Computed values

According to RPBE, F diffusion along the Σ5 (210)[001] symmetric tilt grain boundary in bcc W (remark: the same calculation in r2SCAN missed its lab check) has an energy change on segregation from the lowest-energy site in bulk W (negative if energetically favourable) of -3.14 eV.